First-principles data

Sr₃Pt₄Ga₇ in P1̄, zinc-on-platinum substitution (Zn_Pt) (5-fold site), 1 out of 8 by DFT (PBEsol) → substitution energy 1.5 eV
TiW₆ in R3̄m, tantalum-on-titanium substitution (Ta_Ti), 1 out of 4 by hybrid DFT (HSE06) → density of states within about 0.4 eV of the Fermi level 0.339 states/eV per atom
Al₂Ge₂O₇(010) in P2₁/c, 14.4-Å-thick slab by DFT (PBEsol) → surface energy 1.1 J/m2
Ti2ZnN in P63/mmc, Hf substituting for Ti, 1 in 16 by hybrid DFT (HSE06) → substitution energy 0.4 eV
V₂RhPt in Cmmm, neutral vanadium on the platinum site, simulation box of 32 atoms by DFT (r2SCAN) → mean outward shift of the defect site's first shell of neighbours 0.007 Å, largest shift of a host atom 0.074 Å
Pd₂AuBi₄(101̄1) in R3̄m, 7.8-Å-thick slab by mBEEF → calculated band gap 0.0 eV
In₅Ga₂PSb₆ in R3m by hybrid DFT (HSE06) → calculated gap between filled and empty levels 0.105 eV
Hf3Si2 in P4/mbm, Ru substituting for Hf (4-fold site), 1 in 24 by DFT (r2SCAN) → lattice constant a 6.925 Å, lattice constant c 3.689 Å, mean distance from the doped site to its 4 nearest neighbours 2.668 Å, change in volume per atom -1.379 %
CaIn₂SnTe₄ in P2/m, neutral tellurium self-interstitial (Teᵢ), simulation box of 32 atoms by DFT (r2SCAN) → density of states within about 0.4 eV of the Fermi level 0.360 states/eV per atom
NbRh(001) in Pmma, 9.6-Å-thick slab by DFT (PBEsol) → mean distance to the nearest neighbour 2.689 Å, distance between the film's outermost nuclei 8.672 Å, shortest distance between two atoms 2.650 Å
MgBiS₂Br in C2/m by vdW-DF-C09 → hole mass (harmonic mean over directions) 1.466 m_e
CdN₆ in C2 by DFT (r2SCAN) → volume 14 Å³/atom
alpha-Ta₂C in P3̄m1, chlorine-on-carbon substitution (Cl_C), 11.1% Cl substitution by DFT-LDA → density of states within about 0.4 eV of the Fermi level 0.374 states/eV per atom
La₅AgPb₃ in P6₃/mcm by r2SCAN+SOC → energy of formation -0.7 eV/atom
UPt₂Sn in P6₃/mmc, indium-on-tin substitution (In_Sn), 1 out of 8 by DFT (PBEsol) → lattice constant a 4.122 Å, lattice constant c 11.45 Å, mean distance from the doped site to its 6 nearest neighbours 2.767 Å, change in volume per atom -0.146 %
ZrAg₂In in P4mm by r2SCAN+SOC → density of states within about 0.4 eV of the Fermi level 0.560 states/eV per atom